Calculated properties

hybrid DFT (HSE06) predicts that SrCF in C2/m has a shortest C nearest-neighbour distance of 1.248 Å and a maximum first-shell C–neighbour separation r$_{max}$ of 1.248 Å.
rVV10 predicts that C12H20CoN2O12 in C2/m has a shortest C nearest-neighbour distance of 1.086 Å and a maximum first-shell C–neighbour separation r$_{max}$ of 1.508 Å.